Q: What does r2SCAN+rVV10 give for KYPo2 in R-3m?
A: The energy offset between the first and second valence bands is 0.00 eV.

Q: What does r2SCAN+rVV10 give for La5NaSe8 in I-4, No. 82?
A: The energy offset between the first and second valence bands is 0.00 eV.

Task: estimate the r2SCAN result for SnAg2GeS4 in Ama2, No. 40.
Answer: energy offset between the first and second valence bands 0.13 eV

Q: What does r2SCAN give for FrBrF2 in R-3m, No. 166?
A: The energy offset between the first and second valence bands is 0.00 eV.

Task: estimate the r2SCAN result for AlTlRb2F6 in Fm-3m, No. 225.
Answer: energy offset between the first and second valence bands 1.46 eV

Task: estimate the r2SCAN result for MgTeF6 in R-3, No. 148.
Answer: energy offset between the first and second valence bands 2.52 eV

Task: estimate the r2SCAN+rVV10 result for BaMgS2 in Pmmn.
Answer: energy offset between the first and second valence bands 0.03 eV

Task: estimate the r2SCAN result for α-BaHfP2O8.
Answer: energy offset between the first and second valence bands 0.01 eV

Q: What does r2SCAN+rVV10 give for C11H14BrKN4O2Pt in C2/m, No. 12?
A: The energy offset between the first and second valence bands is 0.07 eV.

Q: What does r2SCAN+rVV10 give for DyNdH2I4 in P-6m2, No. 187?
A: The energy offset between the first and second valence bands is 0.29 eV.

Q: What does r2SCAN+rVV10 give for C16H12N6O6 in P21/c?
A: The energy offset between the first and second valence bands is 0.00 eV.

Task: estimate the r2SCAN result for SbAsO4 in P21/c.
Answer: energy offset between the first and second valence bands 0.13 eV

Q: What does r2SCAN+rVV10 give for C2H3Cl3GaN in Pnma, No. 62?
A: The energy offset between the first and second valence bands is 0.00 eV.

Q: What does r2SCAN+rVV10 give for Tl2NaCsBr8 in I-4, No. 82?
A: The energy offset between the first and second valence bands is 0.00 eV.

Task: estimate the r2SCAN result for NaLi3Pa4O12 in Im-3.
Answer: energy offset between the first and second valence bands 0.00 eV

Task: estimate the r2SCAN result for SrScO5As in C2/c, No. 15.
Answer: energy offset between the first and second valence bands 0.14 eV

Task: estimate the r2SCAN result for β-NaLiSO4 in P31c.
Answer: energy offset between the first and second valence bands 0.00 eV

Q: What does r2SCAN give for Hg3PbF8 in Pm-3m, No. 221?
A: The energy offset between the first and second valence bands is 1.21 eV.

Q: What does r2SCAN+rVV10 give for BeCs3Cl5 in I4/mcm, No. 140?
A: The energy offset between the first and second valence bands is 0.00 eV.

Q: What does r2SCAN give for strontium hexagallate in P6_3mc, No. 186?
A: The energy offset between the first and second valence bands is 0.00 eV.

Task: estimate the r2SCAN result for BeSiAsP in I2_12_12_1, No. 24.
Answer: energy offset between the first and second valence bands 0.00 eV

Q: What does r2SCAN+rVV10 give for Ba2TiS4 in Pnma?
A: The energy offset between the first and second valence bands is 0.00 eV.

Task: estimate the r2SCAN+rVV10 result for Ge2Br3Cl in C2/m, No. 12.
Answer: energy offset between the first and second valence bands 0.25 eV

Task: estimate the r2SCAN+rVV10 result for Zn2TlCsCl8 in R-3, No. 148.
Answer: energy offset between the first and second valence bands 0.00 eV

Task: estimate the r2SCAN+rVV10 result for ZrNa2Br6 in P-31m, No. 162.
Answer: energy offset between the first and second valence bands 0.20 eV

Task: estimate the r2SCAN+rVV10 result for downeyite (selenium(IV) oxide).
Answer: energy offset between the first and second valence bands 0.00 eV

Task: estimate the r2SCAN+rVV10 result for Cs2Cd3SiAs4 in C222.
Answer: energy offset between the first and second valence bands 0.02 eV

Q: What does r2SCAN give for K3PrSb2O6 in P-3m1?
A: The energy offset between the first and second valence bands is 0.57 eV.

Task: estimate the r2SCAN+rVV10 result for C13H14N6O6 in P-1, No. 2.
Answer: energy offset between the first and second valence bands 0.00 eV

Q: What does r2SCAN+rVV10 give for potassium selenide in Pnma, No. 62?
A: The energy offset between the first and second valence bands is 0.00 eV.

Q: What does r2SCAN give for SnCoTiLi in F-43m, No. 216?
A: The energy offset between the first and second valence bands is 0.00 eV.

Q: What does r2SCAN+rVV10 give for TlLi2NaI4 in I-42m, No. 121?
A: The energy offset between the first and second valence bands is 0.81 eV.